First-principles data

transition-state theory on HSE06-D3(BJ)//r2SCAN+rVV10 (no better than guessing on published processes) gives the initial uptake of bis(ethylcyclopentadienyl)ruthenium after the inhibitor acetylacetone (enol) (100 Pa; a layer with a one-molecule gap in each cell wherever it stays) on wurtzite CoO(0001) with 5.7 bridging OH per nm² (a model of cobalt's native oxide) versus methylated amorphous SiO2 (a model of SiOCH), with 2.8 Si-CH3 and 1.4 OH per nm² (precursor supplied at 10 Pa) (remark: r2SCAN+rVV10 missed its lab check on sticking probabilities; first steps on ideal surfaces, not a film's selectivity; one patch of a glass that a learned potential made; the limits are for a further step that takes 1 s or no time; the slab may have a lower form; this approach missed its lab check on selectivity; uptake on SiOCH may be too high; uptake on oxidised Co is rough) a lower limit of log10(uptake rate on oxidized Co / uptake rate on SiOCH) at 150 °C of 4.7 and an upper limit of log10 of the uptake rate on oxidized Co over that on SiOCH at 150 °C of 8.1.